Simulation summary

Calculations on a zirconium-on-magnesium substitution in MgO [Fm3̄m] (ground-state structure at each charge state q) with HSE06 (remark: the supercell may bias an open shell's anisotropy; not checked against measurements) yield a CTL (+1/0) referenced to the valence band edge, cell volume changed hydrostatically by -1.5% of 5.881 eV, a CTL (+1/0) referenced to the valence band edge, cell volume changed hydrostatically by +1.5% of 5.848 eV, a charge transition level ε(+1/0) relative to the VBM at -2% biaxial strain in the (001) plane, most favorable defect orientation of 5.819 eV, a charge transition level ε(+1/0) relative to the VBM at +2% biaxial strain in the (001) plane, most favorable defect orientation of 5.846 eV, a thermodynamic transition level (+1/0) relative to the valence band maximum, uniaxial stress along [110] giving -1% strain, energetically preferred orientation of 5.832 eV and a thermodynamic transition level (+1/0) relative to the valence band maximum, uniaxial stress along [110] giving +1% strain, energetically preferred orientation of 5.816 eV.

With HSE06, we obtain for F on O's site next to N on O's site in HfZrO4 [Pc] (an ordered alloy, in its lowest form at each charge) (remark: its two charges lie on unlike sites or axes; not checked against measurements) a CTL (+2/0) referenced to the valence band edge, cell volume changed hydrostatically by -1.5% of 1.730 eV, a CTL (+2/0) referenced to the valence band edge, cell volume changed hydrostatically by +1.5% of 1.804 eV, a (+2/0) charge transition level above the VBM at -2% biaxial strain in the (001) plane of 1.717 eV, a (+2/0) charge transition level above the VBM at +2% biaxial strain in the (001) plane of 1.837 eV, a (+2/0) charge transition level above the VBM at -1% strain under uniaxial stress along [100] of 1.758 eV and a (+2/0) charge transition level above the VBM at +1% strain under uniaxial stress along [100] of 1.772 eV.

Calculations on hydrogen at an interstitial site next to the nitrogen self-interstitial in wurtzite AlN (ground-state structure at each charge state q) with HSE06 (remark: not checked against measurements) yield a CTL (0/-2) referenced to the valence band edge, cell volume changed hydrostatically by -1.5% of 4.398 eV, a CTL (0/-2) referenced to the valence band edge, cell volume changed hydrostatically by +1.5% of 4.377 eV, a (0/-2) charge transition level above the VBM at -2% biaxial strain in the (001) plane of 4.700 eV, a (0/-2) charge transition level above the VBM at +2% biaxial strain in the (001) plane of 4.200 eV, a thermodynamic transition level (0/-2) relative to the valence band maximum, uniaxial stress along [100] giving -1% strain, energetically preferred orientation of 4.465 eV and a thermodynamic transition level (0/-2) relative to the valence band maximum, uniaxial stress along [100] giving +1% strain, energetically preferred orientation of 4.357 eV.

Calculations on C on As's site next to interstitial H in zinc-blende AlAs [F-43m] (in its lowest form at each charge) with HSE06 (remark: not checked against measurements) yield a CTL (0/-2) referenced to the valence band edge, cell volume changed hydrostatically by -1.5% of 1.606 eV, a CTL (0/-2) referenced to the valence band edge, cell volume changed hydrostatically by +1.5% of 1.690 eV, a charge transition level ε(0/-2) relative to the VBM at -2% biaxial strain in the (001) plane, most favorable defect orientation of 1.514 eV, a charge transition level ε(0/-2) relative to the VBM at +2% biaxial strain in the (001) plane, most favorable defect orientation of 1.571 eV, a thermodynamic transition level (0/-2) relative to the valence band maximum, uniaxial stress along [110] giving -1% strain, energetically preferred orientation of 1.583 eV and a thermodynamic transition level (0/-2) relative to the valence band maximum, uniaxial stress along [110] giving +1% strain, energetically preferred orientation of 1.641 eV.

Calculations on Cu on Si's site in Si2N2O [Cmc21] (in its lowest form at each charge) with HSE06 (remark: the supercell may bias an open shell's anisotropy; not checked against measurements) yield a CTL (-2/-3) referenced to the valence band edge, cell volume changed hydrostatically by -1.5% of 5.635 eV, a CTL (-2/-3) referenced to the valence band edge, cell volume changed hydrostatically by +1.5% of 5.548 eV, a (-2/-3) charge transition level above the VBM at -2% biaxial strain in the (001) plane of 5.628 eV, a (-2/-3) charge transition level above the VBM at +2% biaxial strain in the (001) plane of 5.506 eV, a (-2/-3) charge transition level above the VBM at -1% strain under uniaxial stress along [100] of 5.610 eV and a (-2/-3) charge transition level above the VBM at +1% strain under uniaxial stress along [100] of 5.566 eV.

With HSE06, we obtain for a chlorine-on-carbon substitution in 4H-SiC (ground-state structure at each charge state q) (remark: its two charges lie on unlike sites or axes; not checked against measurements) a CTL (+3/+2) referenced to the valence band edge, cell volume changed hydrostatically by -1.5% of 1.806 eV, a CTL (+3/+2) referenced to the valence band edge, cell volume changed hydrostatically by +1.5% of 1.758 eV, a (+3/+2) charge transition level above the VBM at -2% biaxial strain in the (001) plane of 1.736 eV, a (+3/+2) charge transition level above the VBM at +2% biaxial strain in the (001) plane of 1.625 eV, a thermodynamic transition level (+3/+2) relative to the valence band maximum, uniaxial stress along [100] giving -1% strain, energetically preferred orientation of 1.709 eV and a thermodynamic transition level (+3/+2) relative to the valence band maximum, uniaxial stress along [100] giving +1% strain, energetically preferred orientation of 1.725 eV.

With HSE06, we obtain for a lattice vacancy in diamond-cubic Ge [Fd3̄m] (ground-state structure at each charge state q) (remark: the spin is unsure) a CTL (0/-1) referenced to the valence band edge, cell volume changed hydrostatically by -1.5% of 0.198 eV, a CTL (0/-1) referenced to the valence band edge, cell volume changed hydrostatically by +1.5% of 0.127 eV, a charge transition level ε(0/-1) relative to the VBM at +2% biaxial strain in the (001) plane, most favorable defect orientation of 0.072 eV, a thermodynamic transition level (0/-1) relative to the valence band maximum, uniaxial stress along [110] giving -1% strain, energetically preferred orientation of 0.197 eV and a thermodynamic transition level (0/-1) relative to the valence band maximum, uniaxial stress along [110] giving +1% strain, energetically preferred orientation of 0.146 eV.

Calculations on a lanthanum–oxygen divacancy in rhombohedral LaAlO₃ [R3̄c] (ground-state structure at each charge state q) with HSE06 (remark: rough, as the host's stress is far from linear; the supercell may bias an open shell's anisotropy; not checked against measurements) yield a CTL (0/-1) referenced to the valence band edge, cell volume changed hydrostatically by -1.5% of 0.513 eV and a (0/-1) charge transition level above the VBM at +2% biaxial strain in the (001) plane of 0.505 eV.

With HSE06, we obtain for a calcium-on-hafnium substitution in baddeleyite-type HfO₂ (ground-state structure at each charge state q) (remark: a doubtful state; not checked against measurements) a CTL (0/-2) referenced to the valence band edge, cell volume changed hydrostatically by -1.5% of 1.262 eV, a CTL (0/-2) referenced to the valence band edge, cell volume changed hydrostatically by +1.5% of 1.203 eV, a (0/-2) charge transition level above the VBM at -2% biaxial strain in the (001) plane of 1.332 eV, a (0/-2) charge transition level above the VBM at +2% biaxial strain in the (001) plane of 1.183 eV, a (0/-2) charge transition level above the VBM at -1% strain under uniaxial stress along [100] of 1.265 eV and a (0/-2) charge transition level above the VBM at +1% strain under uniaxial stress along [100] of 1.195 eV.

Calculations on a nitrogen-on-oxygen substitution next to an oxygen-site vacancy in monoclinic ZrO₂ (ground-state structure at each charge state q) with HSE06 (remark: the supercell may bias an open shell's anisotropy; not checked against measurements) yield a CTL (+1/0) referenced to the valence band edge, cell volume changed hydrostatically by -1.5% of 4.000 eV, a CTL (+1/0) referenced to the valence band edge, cell volume changed hydrostatically by +1.5% of 4.026 eV, a (+1/0) charge transition level above the VBM at -2% biaxial strain in the (001) plane of 4.102 eV, a (+1/0) charge transition level above the VBM at +2% biaxial strain in the (001) plane of 3.986 eV, a (+1/0) charge transition level above the VBM at -1% strain under uniaxial stress along [100] of 4.028 eV and a (+1/0) charge transition level above the VBM at +1% strain under uniaxial stress along [100] of 3.986 eV.

With HSE06, we obtain for a substitutional boron dopant next to carbon at an interstitial site in diamond cubic Si [Fd3̄m] (ground-state structure at each charge state q) a CTL (0/-1) referenced to the valence band edge, cell volume changed hydrostatically by -1.5% of 1.090 eV, a CTL (0/-1) referenced to the valence band edge, cell volume changed hydrostatically by +1.5% of 1.124 eV and a thermodynamic transition level (0/-1) relative to the valence band maximum, uniaxial stress along [110] giving -1% strain, energetically preferred orientation of 1.012 eV.

Calculations on an arsenic-on-oxygen substitution in wurtzite ZnO (ground-state structure at each charge state q) with HSE06 (remark: not checked against measurements) yield a CTL (+1/0) referenced to the valence band edge, cell volume changed hydrostatically by -1.5% of 1.351 eV, a CTL (+1/0) referenced to the valence band edge, cell volume changed hydrostatically by +1.5% of 1.384 eV, a (+1/0) charge transition level above the VBM at +2% biaxial strain in the (001) plane of 1.406 eV, a thermodynamic transition level (+1/0) relative to the valence band maximum, uniaxial stress along [100] giving -1% strain, energetically preferred orientation of 1.322 eV and a thermodynamic transition level (+1/0) relative to the valence band maximum, uniaxial stress along [100] giving +1% strain, energetically preferred orientation of 1.376 eV.

Calculations on a nitrogen-on-oxygen substitution in cubic Sc₂O₃ (ground-state structure at each charge state q) with HSE06 (remark: the supercell may bias an open shell's anisotropy; not checked against measurements) yield a CTL (+2/0) referenced to the valence band edge, cell volume changed hydrostatically by -1.5% of 1.854 eV, a CTL (+2/0) referenced to the valence band edge, cell volume changed hydrostatically by +1.5% of 1.909 eV, a charge transition level ε(+2/0) relative to the VBM at -2% biaxial strain in the (001) plane, most favorable defect orientation of 1.871 eV, a charge transition level ε(+2/0) relative to the VBM at +2% biaxial strain in the (001) plane, most favorable defect orientation of 1.886 eV, a thermodynamic transition level (+2/0) relative to the valence band maximum, uniaxial stress along [110] giving -1% strain, energetically preferred orientation of 1.892 eV and a thermodynamic transition level (+2/0) relative to the valence band maximum, uniaxial stress along [110] giving +1% strain, energetically preferred orientation of 1.882 eV.

With HSE06, we obtain for a magnesium-on-silicon substitution in β-Si₃N₄ (ground-state structure at each charge state q) (remark: the supercell may bias an open shell's anisotropy; not checked against measurements) a CTL (-1/-2) referenced to the valence band edge, cell volume changed hydrostatically by -1.5% of 1.406 eV, a CTL (-1/-2) referenced to the valence band edge, cell volume changed hydrostatically by +1.5% of 1.397 eV, a (-1/-2) charge transition level above the VBM at -2% biaxial strain in the (001) plane of 1.319 eV, a (-1/-2) charge transition level above the VBM at +2% biaxial strain in the (001) plane of 1.503 eV, a thermodynamic transition level (-1/-2) relative to the valence band maximum, uniaxial stress along [100] giving -1% strain, energetically preferred orientation of 1.398 eV and a thermodynamic transition level (-1/-2) relative to the valence band maximum, uniaxial stress along [100] giving +1% strain, energetically preferred orientation of 1.418 eV.

With HSE06, we obtain for a fluorine-on-oxygen substitution next to an oxygen-site vacancy in rutile GeO₂ [P4₂/mnm] (ground-state structure at each charge state q) (remark: the pair may not be bound; its two charges lie on unlike sites or axes; not checked against measurements) a CTL (+3/+1) referenced to the valence band edge, cell volume changed hydrostatically by -1.5% of 2.140 eV, a CTL (+3/+1) referenced to the valence band edge, cell volume changed hydrostatically by +1.5% of 2.195 eV, a (+3/+1) charge transition level above the VBM at -2% biaxial strain in the (001) plane of 2.272 eV, a (+3/+1) charge transition level above the VBM at +2% biaxial strain in the (001) plane of 2.128 eV, a thermodynamic transition level (+3/+1) relative to the valence band maximum, uniaxial stress along [100] giving -1% strain, energetically preferred orientation of 2.186 eV and a thermodynamic transition level (+3/+1) relative to the valence band maximum, uniaxial stress along [100] giving +1% strain, energetically preferred orientation of 2.164 eV.

Calculations on an oxygen divacancy in bixbyite Y₂O₃ (ground-state structure at each charge state q) with HSE06 (remark: the supercell may bias an open shell's anisotropy; not checked against measurements) yield a CTL (0/-1) referenced to the valence band edge, cell volume changed hydrostatically by -1.5% of 5.261 eV, a CTL (0/-1) referenced to the valence band edge, cell volume changed hydrostatically by +1.5% of 5.201 eV, a charge transition level ε(0/-1) relative to the VBM at -2% biaxial strain in the (001) plane, most favorable defect orientation of 5.257 eV, a charge transition level ε(0/-1) relative to the VBM at +2% biaxial strain in the (001) plane, most favorable defect orientation of 5.139 eV, a thermodynamic transition level (0/-1) relative to the valence band maximum, uniaxial stress along [110] giving -1% strain, energetically preferred orientation of 5.224 eV and a thermodynamic transition level (0/-1) relative to the valence band maximum, uniaxial stress along [110] giving +1% strain, energetically preferred orientation of 5.213 eV.